Computed values

Calculations on a C-for-O substitution next to a Si-for-Hf substitution in monoclinic HfO2 in P21/c, monoclinic (charge -2, on the O site with 4 Hf at 2.14 to 2.25 Å, atom: Hf with 6 O at 2.05 to 2.27 Å and 1 C at 2.27 Å, 2.3 Å from the defect) with HSE06 ΔSCF on r2SCAN geometries (remark: such values missed their lab check, which had only other elements; the frozen core may make Hf's shifts 10 to 20% too large) yield a Hf 4f core-level shift relative to the perfect crystal of -1.30 eV.
Calculations on C on O's site next to a vacancy of O in HfZrO4 in Pc (polar orthorhombic phase, Hf and Zr in alternate (001) planes, charge +2, on the O site with 2 Hf at 2.04 to 2.14 Å and 1 Zr at 2.17 Å and the O site with 2 Zr at 2.03 to 2.16 Å and 1 Hf at 2.13 Å, atom: Hf with 5 O at 2.07 to 2.14 Å and 1 C at 2.17 Å, 2.2 Å from the defect) with PBEsol ΔSCF on r2SCAN geometries (remark: such values missed their lab check, which had only other elements; the frozen core may make Hf's shifts 10 to 20% too large) yield a Hf 4f core-level shift relative to the perfect crystal of -0.35 eV.